How well do first-principles methods describe EuMgF4 (Cmcm)?

### Density
| source | value | notes |
|---|---|---|
| r2SCAN | 5.2 g/cm³ | calculated |
| expt. | 5.21 g/cm³ | X-ray density, X-ray powder diffraction |